First-principles data

Crystal	Space group	Theory	Result
α-BeCl$_{2}$	-	r2SCAN+rVV10	average vibrational frequency of the beryllium atoms 504 cm^-1; average vibrational frequency of the chlorine atoms 190 cm^-1
AsNb$_{3}$O$_{24}$P$_{6}$	R3	r²SCAN	average vibrational frequency of the niobium atoms 267 cm^-1; average vibrational frequency of the arsenic atoms 162 cm^-1; average vibrational frequency of the phosphorus atoms 639 cm^-1; average vibrational frequency of the oxygen atoms 497 cm^-1
BiGdO$_{4}$	C2/c	r²SCAN	average vibrational frequency of the gadolinium atoms 135 cm^-1; average vibrational frequency of the bismuth atoms 147 cm^-1; average vibrational frequency of the oxygen atoms 399 cm^-1
CsPdCl3	Ibam	r2SCAN+rVV10	average vibrational frequency of the cesium atoms 56 cm^-1; average vibrational frequency of the palladium atoms 151 cm^-1; average vibrational frequency of the chlorine atoms 178 cm^-1
MnO$_{3}$Se	P2$_{1}$/c	r2SCAN+U	average vibrational frequency of the manganese atoms 182 cm^-1; average vibrational frequency of the selenium atoms 254 cm^-1; average vibrational frequency of the oxygen atoms 413 cm^-1
K$_{2}$Se$_{3}$Sn	P-1	r2SCAN+rVV10	average vibrational frequency of the potassium atoms 101 cm^-1; average vibrational frequency of the tin atoms 146 cm^-1; average vibrational frequency of the selenium atoms 118 cm^-1
S$_{3}$Ta	P2$_{1}$/m	r2SCAN+rVV10	average vibrational frequency of the tantalum atoms 147 cm^-1; average vibrational frequency of the sulfur atoms 278 cm^-1
AlSbSe4	C2/m	r2SCAN+rVV10	average phonon frequency 156 cm^-1; equivalent Debye temperature for the first phonon frequency moment 299 K; maximum phonon gap width Δω$_{max}$ 0 cm^-1; zero-point energy 29.0 meV/atom; specific heat at constant volume at 298 K 0.305 J/(g K)
Hf2ON2	I4/mmm	r²SCAN	average vibrational frequency of the hafnium atoms 176 cm^-1; average vibrational frequency of the oxygen atoms 387 cm^-1; average vibrational frequency of the nitrogen atoms 551 cm^-1
B$_{3}$V$_{2}$	Cmcm	r²SCAN	average vibrational frequency of the vanadium atoms 303 cm^-1; average vibrational frequency of the boron atoms 661 cm^-1
ThCu2	P6/mmm	r²SCAN	average vibrational frequency of the thorium atoms 76 cm^-1; average vibrational frequency of the copper atoms 138 cm^-1
U2OsAl3	P63/mmc	r²SCAN	average vibrational frequency of the uranium atoms 87 cm^-1; average vibrational frequency of the osmium atoms 109 cm^-1; average vibrational frequency of the aluminum atoms 283 cm^-1